compound; symmetry; case; functional; result
Mg3Hf2TiN6; -; slab model of the (100) surface, around 13 Å in thickness, indices relative to the ordered structure's axes, outermost Mg exchanged for Mn; PBEsol+DMFT; "long-time d-shell moment in the paramagnet (maximum over sites) 4.626 μ_B; largest instantaneous d-electron local moment 4.666 μ_B"
RhCoP; P4/nmm; -; PBEsol+DMFT; "long-time d-shell moment in the paramagnet (maximum over sites) 0.178 μ_B; largest instantaneous d-electron local moment 1.377 μ_B; m*/m_band 1.306"
Ru7CuAl6; P4/mmm; -; PBEsol+DMFT; "long-time d-shell moment in the paramagnet (maximum over sites) 0.302 μ_B; largest instantaneous d-electron local moment 1.521 μ_B"
B20 PtAl; P2_13, no. 198; substitutional manganese on the platinum site (Mn_Pt), 12.5% Mn-doped; PBEsol+DMFT; "long-time d-shell moment in the paramagnet (maximum over sites) 3.213 μ_B; largest instantaneous d-electron local moment 3.395 μ_B"
LaCoPdP2; P4/nmm, no. 129; -; PBEsol+DMFT; "long-time d-shell moment in the paramagnet (maximum over sites) 0.093 μ_B; largest instantaneous d-electron local moment 1.375 μ_B; m*/m_band 1.135"
VPd6In; P4/mmm, no. 123; -; PBEsol+DMFT; "long-time d-shell moment in the paramagnet (maximum over sites) 1.162 μ_B; largest instantaneous d-electron local moment 2.200 μ_B"
MgFeSn2O6; R3; -; PBEsol+DMFT; "long-time d-shell moment in the paramagnet (maximum over sites) 3.863 μ_B; largest instantaneous d-electron local moment 3.882 μ_B"
H4MnPO5F; P-1, no. 2; -; PBEsol+DMFT; "long-time d-shell moment in the paramagnet (maximum over sites) 4.873 μ_B; largest instantaneous d-electron local moment 4.886 μ_B"
WCr2; -; slab model of the (001) surface, roughly 13 Å in thickness, outermost Cr sites occupied by Mn; PBEsol+DMFT; "long-time d-shell moment in the paramagnet (maximum over sites) 0.844 μ_B; largest instantaneous d-electron local moment 2.179 μ_B; m*/m_band 1.521"
(100)-oriented IrRhNi2 surface; I-4m2, no. 119; film thickness 5.4 Å; PBEsol+DMFT; "long-time d-shell moment in the paramagnet (maximum over sites) 0.303 μ_B; largest instantaneous d-electron local moment 1.275 μ_B; m*/m_band 1.552"
VSnPt2Se8; C2/m, no. 12; nanosheet, layer number N = 1; PBEsol+DMFT; "long-time d-shell moment in the paramagnet (maximum over sites) 1.180 μ_B; largest instantaneous d-electron local moment 2.041 μ_B; m*/m_band 1.845"
CrFe5Al4; P4/mmm, no. 123; neutral aluminum vacancy (V_Al) (8-fold site), 40-atom supercell; PBEsol+DMFT; "long-time d-shell moment in the paramagnet (maximum over sites) 1.032 μ_B; largest instantaneous d-electron local moment 2.033 μ_B"
WMoIr3Co3; P-6m2; -; PBEsol+DMFT; "long-time d-shell moment in the paramagnet (maximum over sites) 0.328 μ_B; largest instantaneous d-electron local moment 1.759 μ_B"
HfZrTiPtAu2Al3; Pm, no. 6; -; PBEsol+DMFT; "long-time d-shell moment in the paramagnet (maximum over sites) 0.154 μ_B; largest instantaneous d-electron local moment 1.615 μ_B; m*/m_band 1.079"
FeCu4S4; I-42m; -; PBEsol+DMFT; "long-time d-shell moment in the paramagnet (maximum over sites) 2.817 μ_B; largest instantaneous d-electron local moment 3.019 μ_B"
VW3; Immm; -; PBEsol+DMFT; "long-time d-shell moment in the paramagnet (maximum over sites) 0.103 μ_B; largest instantaneous d-electron local moment 1.785 μ_B; m*/m_band 1.067"
HfZrVS6; R3, no. 146; -; PBEsol+DMFT; "long-time d-shell moment in the paramagnet (maximum over sites) 1.072 μ_B; largest instantaneous d-electron local moment 1.905 μ_B"
Mg7NiO8; P4/mmm; neutral Mg vacancy (site 1 of 4), 32-atom cell; PBEsol+DMFT; "long-time d-shell moment in the paramagnet (maximum over sites) 0.882 μ_B; largest instantaneous d-electron local moment 1.478 μ_B"
Ru2CoAl2; I4/mmm, no. 139; -; PBEsol+DMFT; "long-time d-shell moment in the paramagnet (maximum over sites) 1.475 μ_B; largest instantaneous d-electron local moment 1.881 μ_B; m*/m_band 3.022"
VSe2; P-6m2; -; PBEsol+DMFT; "long-time d-shell moment in the paramagnet (maximum over sites) 0.584 μ_B; largest instantaneous d-electron local moment 1.865 μ_B; m*/m_band 1.610"
TiMn2Ga3; -; slab model of the (100) surface, ~8 Å slab cut parallel to {110} of the tetragonal parent structure, with Al occupying the outermost Ga sites; PBEsol+DMFT; "long-time d-shell moment in the paramagnet (maximum over sites) 2.782 μ_B; largest instantaneous d-electron local moment 3.126 μ_B"
infinite-layer CaCuO2; -; substitutional potassium on the calcium site (K_Ca), on 1 of 8 sublattice sites; PBEsol+DMFT; "long-time d-shell moment in the paramagnet (maximum over sites) 0.344 μ_B; largest instantaneous d-electron local moment 0.843 μ_B"
Pd5AgP; P4/mmm, no. 123; substitutional cadmium on the silver site (Cd_Ag), on 1 of 4 sublattice sites; PBEsol+DMFT; "long-time d-shell moment in the paramagnet (maximum over sites) 0.014 μ_B; largest instantaneous d-electron local moment 0.706 μ_B"
Ta2CrSe6; C2/m, no. 12; nanosheet, layer number N = 1; PBEsol+DMFT; "long-time d-shell moment in the paramagnet (maximum over sites) 2.943 μ_B; largest instantaneous d-electron local moment 3.236 μ_B"
K2BaMnV2O8; P-3m1, no. 164; neutral vanadium vacancy (Vac_V), 28-atom supercell; PBEsol+DMFT; "long-time d-shell moment in the paramagnet (maximum over sites) 3.780 μ_B; largest instantaneous d-electron local moment 3.892 μ_B"
H4MnAs3NS6; R3, no. 146; substitutional oxygen on the nitrogen site (O_N), on 1 of 4 sublattice sites; PBEsol+DMFT; "long-time d-shell moment in the paramagnet (maximum over sites) 4.800 μ_B; largest instantaneous d-electron local moment 4.821 μ_B"
FeSi2; Fm-3m; (110) surface, 9.4 Å film; PBEsol+DMFT; "long-time d-shell moment in the paramagnet (maximum over sites) 0.359 μ_B; largest instantaneous d-electron local moment 1.716 μ_B; m*/m_band 1.338"
Ba3ZrCr2O9; P-3m1, no. 164; -; PBEsol+DMFT; "long-time d-shell moment in the paramagnet (maximum over sites) 1.877 μ_B; largest instantaneous d-electron local moment 2.345 μ_B"
FePd8Cu2; C2/m, no. 12; -; PBEsol+DMFT; "long-time d-shell moment in the paramagnet (maximum over sites) 3.057 μ_B; largest instantaneous d-electron local moment 3.152 μ_B"
AgMnBr3; C2/m, no. 12; -; PBEsol+DMFT; "long-time d-shell moment in the paramagnet (maximum over sites) 4.879 μ_B; largest instantaneous d-electron local moment 4.891 μ_B"
HfWRuC; P-6m2; -; PBEsol+DMFT; "long-time d-shell moment in the paramagnet (maximum over sites) 0.117 μ_B; largest instantaneous d-electron local moment 1.575 μ_B"
V4In2CN; P-3m1, no. 164; substitutional boron on the nitrogen site (B_N), on 1 of 4 sublattice sites; PBEsol+DMFT; "long-time d-shell moment in the paramagnet (maximum over sites) 0.342 μ_B; largest instantaneous d-electron local moment 1.893 μ_B"